## cubic SrPd4F12 in Im-3
r2SCAN meta-GGA results
density: 4.68 g/cc

## triclinic FeV4O12 in P1
r²SCAN+U results
ΘCW: -1.8 K

## orthorhombic Ba5Ag2N in Fmmm
r²SCAN+rVV10 results
saturation magnetization: 0.025 T
spin polarization P at the Fermi energy: -1 %

## tetragonal Nb4WMn5 in P4/mmm
r2SCAN meta-GGA results
N(EF) with SOC: 0.38 per eV per atom
E_coh (SOC): 4.84 eV atom⁻¹